With PBEsol, we obtain for a neutral Ga vacancy (VGa) (site 1 of 2) in manganese gallium oxide [I-4, no. 82] (35-atom supercell, referenced to the pure elements) a formation energy of 4.32 eV.

Calculations on a neutral Nb vacancy (VNb) (site 2 of 2) in Ca2Nb3O8 (calcium niobium oxide) [C2/m, no. 12] (26-atom supercell, referenced to the pure elements) with r²SCAN (remark: doubtful: a missing or small moment may come from starting with too little spin, or none) yield a formation energy of 0.25 eV.

Calculations on a neutral P interstitial in Y8Ge3PS4 [R-3m] (32-atom cell, from the pure elements) with SevenNet-l3i5 (machine-learned potential) yield a formation energy of 0.30 eV.

With PBEsol, we obtain for a neutral As vacancy (VAs) (site 4 of 4) in InGa4NAs4 [Cm, no. 8] (30-atom supercell, referenced to the pure elements) a formation energy of 2.30 eV.